Task: estimate the revPBE0 result for Se$_\text{Te}$ (site 3 of 7) in Zn$_2$Hg$_3$Cd$_2$Te$_7$ in Cm, No. 8 (1 in 21).
Answer: calculated largest gap near E$_F$ 1.181 eV and calculated energy separation between the highest filled and lowest empty states 1.181 eV

Q: What does HSE06 give for Mg2CdZnO4 in Pm?
A: The calculated largest gap near E$_F$ is 2.765 eV and the calculated energy separation between the highest filled and lowest empty states is 2.765 eV.

Experimentally, undoped CdS (P63mc) has a band gap of 2.42 eV (bulk).
Task: estimate the r²SCAN+rVV10 result for Te$_\text{Cd}$ in NaCl-type CdS (1 in 16).
Answer: calculated largest gap near E$_F$ 0.716 eV and calculated energy separation between the highest filled and lowest empty states 0.000 eV

Task: estimate the r²SCAN+D3(BJ)-ATM result for S$_\text{N}$ (next to 3 Ca, 2 Hf and 1 Zr) in Zr$_2$HfCa$_3$N$_6$ in C2/m, No. 12 (1 in 18).
Answer: calculated largest gap near E$_F$ 0.927 eV and calculated energy separation between the highest filled and lowest empty states 0.000 eV

Task: estimate the HSE12 result for Pd$_3$K$_2$Te$_4$ in Fmmm, No. 69.
Answer: calculated largest gap near E$_F$ 1.196 eV and calculated energy separation between the highest filled and lowest empty states 1.196 eV

Q: What does HSE06 give for F substituting for O (site 4 of 5) in Li2UMo2O10 in P-1 (5% F)?
A: The calculated largest gap near E$_F$ is 2.591 eV, the calculated energy separation between the highest filled and lowest empty states is 1.842 eV, the total magnetic moment per cell is 1 μ_B and the largest local magnetic moment (spin contribution) is 0.386 μ_B.

Task: estimate the HISS result for Mn$_\text{Sb}$ in SnSb$_2$Te$_4$ in R$\bar{3}$m, No. 166 (1 in 8) (remark: doubtful: the moment doesn't fit the electron count, so bands are partly filled on this k-mesh).
Answer: calculated largest gap near E$_F$ 0.769 eV, calculated energy separation between the highest filled and lowest empty states 0.000 eV, total magnetic moment per cell 4.75 μ_B and largest local magnetic moment (spin contribution) 4.692 μ_B

Task: estimate the LDA result for V$_\text{S}^{0}$ (site 5 of 6) in Zn$_5$Cd$_2$S$_6$Se in R3m, No. 160 (42-atom cell).
Answer: calculated largest gap near E$_F$ 0.294 eV and calculated energy separation between the highest filled and lowest empty states 0.294 eV

Q: What does DD-r²SCANH give for F$_\text{i}^{0}$ in cubic perovskite VCsF$_3$ (30-atom cell) (remark: doubtful)?
A: The calculated largest gap near E$_F$ is 1.778 eV.

In experiments on undoped TiO2 (anatase, I41/amd), the band gap is 3.2 eV (bulk).
Q: What does HSE06 give for Zn$_\text{Ti}$ in anatase TiO$_2$ in I4$_1$/amd, No. 141 (1 in 10)?
A: The calculated largest gap near E$_F$ is 3.001 eV, the calculated energy separation between the highest filled and lowest empty states is 0.482 eV, the total magnetic moment per cell is 2 μ_B and the largest local magnetic moment (spin contribution) is 0.240 μ_B.

Q: What does N12-SX give for Fe substituting for Sn in Ba3Sn2O7 in I4/mmm (1 in 4) (remark: doubtful)?
A: The calculated largest gap near E$_F$ is 1.311 eV.

Q: What does PBE0 give for Se$_\text{O}$ (next to 2 Si) in K2NiF4-type Ca$_2$SiO$_4$ (1 in 20)?
A: The calculated largest gap near E$_F$ is 5.971 eV and the calculated energy separation between the highest filled and lowest empty states is 5.971 eV.

Experimentally, WTe2 (1T', 6-layer polytype) has a band gap of 0.06 eV (quantum spin Hall monolayer on bilayer graphene/6H-SiC, scanning tunneling spectroscopy).
Task: estimate the HSE06 result for Ir$_\text{W}$ in 2H-WTe$_2$ (1 in 8).
Answer: calculated largest gap near E$_F$ 0.351 eV and calculated energy separation between the highest filled and lowest empty states 0.000 eV

Task: estimate the HSE06 result for N$_\text{C}$ in Y$_2$CS in P6$_3$/mmc, No. 194 (1 in 8).
Answer: calculated largest gap near E$_F$ 0.579 eV and calculated energy separation between the highest filled and lowest empty states 0.000 eV

Task: estimate the r2SCAN result for K substituting for Rb in Rb2LiInF6 in Fm-3m (1 in 8).
Answer: calculated largest gap near E$_F$ 6.512 eV and calculated energy separation between the highest filled and lowest empty states 6.512 eV

Task: estimate the PBEsol result for I substituting for S (site 2 of 2) in YAgS2 in P212121 (1 in 16).
Answer: calculated largest gap near E$_F$ 1.173 eV and calculated energy separation between the highest filled and lowest empty states 0.000 eV

Task: estimate the evGW0@r²SCAN result for V$_\text{Br}^{0}$ in CoTeBr in Cm, No. 8 (36-atom cell) (remark: doubtful).
Answer: calculated largest gap near E$_F$ 0.729 eV and calculated energy separation between the highest filled and lowest empty states 0.729 eV

Task: estimate the PBEsol result for a Sb substitutional on Lu in fergusonite lutetium niobate (x_Sb = 25%).
Answer: calculated largest gap near E$_F$ 2.249 eV and calculated energy separation between the highest filled and lowest empty states 2.249 eV

Q: What does r2SCAN give for V$_\text{O}^{0}$ (site 3 of 7) in CuGd$_2$S$_2$Te$_2$O$_{14}$ in P$\bar{1}$, No. 2 (42-atom cell)?
A: The calculated largest gap near E$_F$ is 1.656 eV and the calculated energy separation between the highest filled and lowest empty states is 1.315 eV.

Task: estimate the r2SCAN result for a neutral O vacancy (3-fold site) in BaAl2Ti2O8 in P-3 (26-atom cell).
Answer: calculated largest gap near E$_F$ 2.326 eV and calculated energy separation between the highest filled and lowest empty states 2.326 eV

As measured, MgSiP2 (I-42d) has a band gap of 2.03 eV (chalcopyrite).
Task: estimate the TPSSh result for chalcopyrite MgSiP$_2$ in I$\bar{4}$2d, No. 122.
Answer: calculated largest gap near E$_F$ 1.901 eV and calculated energy separation between the highest filled and lowest empty states 1.901 eV

Task: estimate the r²SCAN+rVV10 result for V$_\text{Te}^{0}$ (site 1 of 2) in ordered MoS$_{0.5}$Se$_{0.5}$Te in Pm, No. 6 (36-atom cell).
Answer: calculated largest gap near E$_F$ 0.505 eV and calculated energy separation between the highest filled and lowest empty states 0.505 eV

Task: estimate the r²SCAN+D3(BJ)-ATM result for N substituting for O (next to 1 H and 1 P) in ferroelectric RbH2PO4 in Fdd2 (1 in 16) (remark: doubtful: the cell isn't fully relaxed).
Answer: calculated largest gap near E$_F$ 3.570 eV and calculated energy separation between the highest filled and lowest empty states 2.246 eV

Q: What does DD-r²SCANH give for Sb$_\text{Te}$ in Cs$_2$TeO$_3$ in P3, No. 143 (1 in 6) (remark: doubtful)?
A: The calculated largest gap near E$_F$ is 3.790 eV.